Computed values

Cs3Y3PuO8 in R-3m; r²SCAN+U; nearest neighbours (Pu–O) 2.26 Å; nearest neighbours (Y–O) 2.31 Å; nearest neighbours (Cs–O) 3.11 Å
BaCuAs in P6_3/mmc; r²SCAN+rVV10; sunlight absorbed by an opaque piece 62 %; daylight through a 10 nm film 31 %; width of hyperbolic range 0.00 eV; mean interband ε2 from 800 to 2500 nm 1.7
Sc2AgAl9 in P4/mmm; r²SCAN; bulk modulus 93 GPa
Ce5Al in P6/mmm; r²SCAN; width of hyperbolic range 0.00 eV; mean interband ε2 from 800 to 2500 nm 62